Calculated properties

Zr2TcAl3 (P63/mmc)
functional: DFT (r2SCAN)
magnetic moment per atom: 0.00 μB per atom

KMgH3 (Pm-3m)
functional: DFT (r2SCAN)
magnetic moment per atom: 0.00 μB per atom

K3FeS3 (C2/m)
functional: DFT (r2SCAN)
magnetic moment per atom: 0.00 μB per atom

ReNF4 (P1)
functional: r2SCAN+rVV10
magnetic moment per atom: 0.00 μB per atom

(H3O)F (Pnma)
functional: r2SCAN+rVV10
magnetic moment per atom: 0.00 μB per atom

CaTi2O4 (Cmcm)
functional: r2SCAN+U+rVV10
magnetic moment per atom: 0.00 μB per atom

V2MoFe2Be18 (Fd-3m)
functional: DFT (r2SCAN)
remark: the magnetic order is undecided
magnetic moment per atom: 0.32 μB per atom

Ba2EuTaO6 (Fm-3m)
functional: DFT (r2SCAN)
magnetic moment per atom: 0.60 μB per atom

ABW-type CsAlSiO4
functional: r2SCAN0
magnetic moment per atom: 0.00 μB per atom

RbIn2SbO6 (P1)
functional: DFT (r2SCAN)
magnetic moment per atom: 0.00 μB per atom

barium fluoride (P2_1)
functional: DFT (PBE)
magnetic moment per atom: 0.00 μB per atom

Ni21Be2B6 (Fm-3m)
functional: DFT (r2SCAN)
remark: the magnetic order is undecided
magnetic moment per atom: 0.08 μB per atom

Na2GeTaO5F (Pc)
functional: DFT (r2SCAN)
magnetic moment per atom: 0.00 μB per atom

ScCrZrO5 (Cmc21)
functional: DFT (PBE)
magnetic moment per atom: 0.38 μB per atom

NaCuCdS2 (P3m1)
functional: DFT (r2SCAN)
magnetic moment per atom: 0.00 μB per atom

bismuth oxychloride (R-3m)
functional: r2SCAN+rVV10
magnetic moment per atom: 0.00 μB per atom

LiMnCrF6 (P312)
functional: DFT (r2SCAN)
magnetic moment per atom: 0.22 μB per atom
observed: LiMnCrF6 (phase not stated): saturation moment per atom 0.456 μB (4.2 K)

CoS2O7 (C2)
functional: r2SCAN+U
magnetic moment per atom: 0.00 μB per atom

GaCr(BO3)2 (R-3)
functional: r2SCAN+U
magnetic moment per atom: 0.30 μB per atom

Tl2MgCl4 (I-42m)
functional: r2SCAN+rVV10
magnetic moment per atom: 0.00 μB per atom

Be2MoI2Cl5 (Pc)
functional: r2SCAN+U
magnetic moment per atom: 0.00 μB per atom

LaGa3 (P6_3/mmc)
functional: DFT (PBE)
magnetic moment per atom: 0.00 μB per atom

RbNi3S4 (P6/mmm)
functional: DFT (PBE)
magnetic moment per atom: 0.12 μB per atom

Cu3SbS3 (R3c)
functional: hybrid DFT (HSE06)
magnetic moment per atom: 0.00 μB per atom